Computed values

- ordered MgSnSe$_{1.5}$Te$_{0.5}$ (Cm), -1% isotropic strain within the (100) plane: r2SCAN energy relative to the unstrained structure 1.160 meV per atom, average in-plane normal stress (+ tensile, − compressive) -0.730 GPa
- A15 Nb3Sn (Pm-3n), +1.6% uniaxial strain along [001]: MACE-MPA-0 (machine-learned potential) energy relative to the unstrained structure 2.633 meV per atom, stress along the uniaxial loading direction (positive for tension) 2.768 GPa
- Ag$_2$ZnSiO$_4$ (Pc), +1% [001] uniaxial strain, lateral dimensions fixed: PET-MAD-S 1.6 (machine-learned potential) energy relative to the unstrained structure 0.538 meV per atom, stress along the uniaxial loading direction (positive for tension) 1.295 GPa
- ordered MgSe$_{0.4}$Te$_{0.6}$ (I-4m2), +1.6% [001] uniaxial strain, lateral dimensions fixed: PBEsol energy relative to the unstrained structure 1.111 meV per atom, stress along the uniaxial loading direction (positive for tension) 0.733 GPa
- AlBP$_2$ (P3m1), +1% uniaxial strain parallel to [11-20]: r2SCAN energy relative to the unstrained structure 0.908 meV per atom, stress along the uniaxial loading direction (positive for tension) 1.865 GPa
- CdI2-type SiS$_2$, +1% [11-20] uniaxial strain, lateral dimensions fixed: r2SCAN+D3(BJ) energy relative to the unstrained structure 1.139 meV per atom, stress along the uniaxial loading direction (positive for tension) 2.089 GPa
- ZnAlAsSe (R3m), -1% isotropic strain within the (0001) plane: PBEsol energy relative to the unstrained structure 2.367 meV per atom, average in-plane normal stress (+ tensile, − compressive) -1.487 GPa
- t-ZrO$_2$, -2% uniaxial strain parallel to [001]: r2SCAN energy relative to the unstrained structure 4.325 meV per atom, stress along the uniaxial loading direction (positive for tension) -6.322 GPa
- Ca2PdNiZn (Imm2), +1.5% biaxial strain in the (001) plane: PET-OMat-S (machine-learned potential) energy relative to the unstrained structure 2.401 meV per atom, average in-plane normal stress (+ tensile, − compressive) 1.259 GPa
- GeSiC (P3m1), -3% uniaxial strain along [0001]: PBEsol (remark: doubtful) energy relative to the unstrained structure 9.070 meV per atom
- B$_5$N$_2$P$_2$As (I-4m2), -1% uniaxial strain parallel to [001]: GFN1-xTB (tight binding) energy relative to the unstrained structure 1.027 meV per atom, stress along the uniaxial loading direction (positive for tension) -3.334 GPa
- alpha-quartz SiO$_2$ (P3$_2$21), +1.5% uniaxial strain parallel to [0001]: non-SCC DFTB (tight binding) energy relative to the unstrained structure 0.586 meV per atom, stress along the uniaxial loading direction (positive for tension) 1.012 GPa
- 15R-ZnS (R3m), +1.5% isotropic strain within the (0001) plane: Stillinger-Weber (force field) energy relative to the unstrained structure 2.543 meV per atom, average in-plane normal stress (+ tensile, − compressive) 1.372 GPa
- Pb3SnS4 (C2/m), +0.75% biaxial strain in the (001) plane: r2SCAN+SOC energy relative to the unstrained structure 0.755 meV per atom, average in-plane normal stress (+ tensile, − compressive) 0.650 GPa
- Ge$_3$Si$_2$C (I-4m2), -0.5% isotropic strain within the (001) plane: PET-MAD-S 1.6 (machine-learned potential) energy relative to the unstrained structure 0.481 meV per atom, average in-plane normal stress (+ tensile, − compressive) -0.859 GPa
- zinc-blende BeSe (F-43m), [001], [110] shear strain component = +2.25%: PBEsol energy relative to the unstrained structure 1.794 meV per atom, σ$_{shear}$ 1.511 GPa
- InAl4SbAs4 (R3m), -1% biaxial strain in the (11-20) plane: r2SCAN energy relative to the unstrained structure 2.233 meV per atom, average in-plane normal stress (+ tensile, − compressive) -1.429 GPa
- ordered Mg$_{0.5}$Cd$_{0.5}$Se (P-4m2), +0.75% isotropic strain within the (100) plane: r2SCAN energy relative to the unstrained structure 0.765 meV per atom, average in-plane normal stress (+ tensile, − compressive) 0.593 GPa
- chalcopyrite BeSiN2 (I-42d), +1% biaxial strain in the (110) plane: PET-MAD-S 1.6 (machine-learned potential) energy relative to the unstrained structure 3.137 meV per atom, average in-plane normal stress (+ tensile, − compressive) 5.758 GPa
- ordered In$_{0.5}$Al$_{0.25}$Ga$_{0.25}$P$_{0.5}$Sb$_{0.5}$ (Cm), biaxially strained by -2.4% in the (010) plane, cell otherwise fixed: r2SCAN energy relative to the unstrained structure 15.28 meV per atom, average in-plane normal stress (+ tensile, − compressive) -3.946 GPa
- hexagonal perovskite Ba$_5$Ta$_4$O$_{15}$, +1.6% uniaxial strain parallel to [1-100]: PBEsol energy relative to the unstrained structure 2.197 meV per atom, stress along the uniaxial loading direction (positive for tension) 3.082 GPa
- Cu$_2$CdSnSSe$_3$ (Cm), +3% [010] uniaxial strain, lateral dimensions fixed: PBEsol energy relative to the unstrained structure 6.634 meV per atom, stress along the uniaxial loading direction (positive for tension) 3.007 GPa
- RaAuSeF (P4/nmm), -1.5% isotropic strain within the (110) plane: PBEsol energy relative to the unstrained structure 1.728 meV per atom, average in-plane normal stress (+ tensile, − compressive) -0.823 GPa
- SrCu$_2$SiS$_3$Se (P1), biaxially strained by +1.6% in the (001) plane, cell otherwise fixed: PET-OMat-S (machine-learned potential) energy relative to the unstrained structure 4.513 meV per atom, average in-plane normal stress (+ tensile, − compressive) 1.974 GPa
- Si$_5$C (P3m1), biaxially strained by +1.6% in the (0001) plane, cell otherwise fixed: Tersoff (force field) energy relative to the unstrained structure 6.789 meV per atom, average in-plane normal stress (+ tensile, − compressive) 4.023 GPa
- 27R-SiC (R3m), +2% uniaxial strain parallel to [0001]: PET-OMat-S (machine-learned potential) energy relative to the unstrained structure 6.596 meV per atom, stress along the uniaxial loading direction (positive for tension) 9.938 GPa
- Ca2Si (Fm-3m), +4.5% uniaxial strain along [001]: PBEsol energy relative to the unstrained structure 14.68 meV per atom, stress along the uniaxial loading direction (positive for tension) 3.517 GPa
- ordered In$_{0.2}$Ga$_{0.8}$P$_{0.6}$Sb$_{0.4}$ (R3m), +1.5% isotropic strain within the (0001) plane: r2SCAN+D3(BJ)-ATM energy relative to the unstrained structure 4.997 meV per atom, average in-plane normal stress (+ tensile, − compressive) 2.131 GPa
- β-MoB (Cmcm), +0.5% biaxial strain in the (010) plane: PET-OMat-S (machine-learned potential) energy relative to the unstrained structure 0.777 meV per atom, average in-plane normal stress (+ tensile, − compressive) 2.465 GPa
- Sc$_2$CS (R3m), +1% isotropic strain within the (0001) plane: PBEsol energy relative to the unstrained structure 2.536 meV per atom, average in-plane normal stress (+ tensile, − compressive) 2.958 GPa
- In2ZrF6 (P-3m1), -2.4% biaxial strain in the (0001) plane: r2SCAN+rVV10 energy relative to the unstrained structure 3.053 meV per atom, average in-plane normal stress (+ tensile, − compressive) -1.162 GPa
- Sn5GeSi4C2 (Cm), +2% biaxial strain in the (001) plane: HSEsol energy relative to the unstrained structure 10.48 meV per atom, average in-plane normal stress (+ tensile, − compressive) 3.814 GPa